Calculated properties

With r²SCAN+D3(BJ)-ATM, we obtain for Y6Au4AlGa (space group No. 47) a theoretical band gap of 0.00 eV. Calculations on InAl3P3Sb (space group Pmm2) (+2% uniaxial strain along [001]) with GW (G0W0 from PBE) yield a theoretical band gap of 1.39 eV. With HSE06@PBE, we obtain for an atomically thin sheet of indium(II) selenide a theoretical band gap of 2.20 eV. Calculations on Co7PdNi2 (space group P3m1) with mBEEF yield a theoretical band gap of 0.00 eV. Calculations on Ba2Cd2AsSbF2 (space group No. 99) with HSE yield a theoretical band gap of 1.25 eV. Calculations on SrPdTe (space group No. 109) with HSE yield a theoretical band gap of 0.63 eV. With DFT-LDA, we obtain for calcium disulphide (space group No. 33) a theoretical band gap of 1.96 eV. Calculations on antiperovskite La3InN (space group Pm-3m) with vdW-DF-cx yield a theoretical band gap of 0.00 eV. With HISS, we obtain for Ta2Pd2AlIn (space group No. 115) a theoretical band gap of 0.73 eV. With evGW@r²SCAN, we obtain for MgZn3SeSTe2 (space group Cm) a theoretical band gap of 2.89 eV. With r²SCAN, we obtain for Ti3Pd5 (space group P4/mmm) a theoretical band gap of 0.00 eV. With HSE06+D3, we obtain for tellurium(IV) iodide (space group No. 141) (-2.4% biaxial strain in the (001) plane) (remark: doubtful: the step to a band edge, which was taken from another method's bands, may not hold here) a theoretical band gap of 2.37 eV. Calculations on Pt2Zn4AlSi (space group No. 187) with r²SCAN yield a theoretical band gap of 0.00 eV. Calculations on Pb2SnS3 (space group No. 59) (+1% biaxial strain in the (001) plane) with mBJ yield a theoretical band gap of 1.36 eV. Calculations on ordered Ba0.8Ca0.2O (space group No. 87) with HSE yield a theoretical band gap of 3.55 eV. With HSEsol, we obtain for Nb3TiSi2Sn2 (space group No. 187) a theoretical band gap of 0.00 eV. With HSE, we obtain for SrTiO3 (space group Amm2) (on the lattice of BaTiO3) a theoretical band gap of 3.73 eV. In experiments on unstrained SrTiO3 (cubic perovskite, Pm-3m), the band gap is 3.1 eV. With HSE06+D3(BJ), we obtain for C10H10CuN2S8 (space group No. 2) a theoretical band gap of 0.00 eV. With r²SCAN+D4, we obtain for CS14 (space group No. 166) (at 6 GPa) a theoretical band gap of 2.34 eV. With rMS-RPBEl, we obtain for Cd3Al2P4 (space group No. 15) (on the lattice of Ca3Al2P4) a theoretical band gap of 0.91 eV. Calculations on Cd2Zn5S7 (space group No. 160) with AK13 yield a theoretical band gap of 3.09 eV. With HSE06+D3(BJ), we obtain for VSn4Te10 (space group No. 164) (-2% uniaxial strain along [11-20]) a theoretical band gap of 0.00 eV. Calculations on SrMoF6 (space group No. 148) with vdW-DF-C09 yield a theoretical band gap of 0.00 eV. Calculations on Cd8Mg2SeSTe8 (space group P1) (at 1.5 GPa) with HSE yield a theoretical band gap of 1.80 eV.